Calculated properties

Compound & Case & Functional & Remark & Trap energy E$_{T}$ − E$_{V}$ for the +4/+3 transition, with respect to the a-In$_{3}$GaZn$_{2}$O$_{8}$ valence band [eV] \\
\hline
N-decorated O vacancy near the interface of amorphous HfO$_{2}$ on amorphous In$_{3}$GaZn$_{2}$O$_{8}$ & 0.0 Å into the a-HfO$_{2}$ from interface 2 & HSE06 & one site in one model; includes a wider rearrangement of the stack; this method missed its lab check & 1.14 \\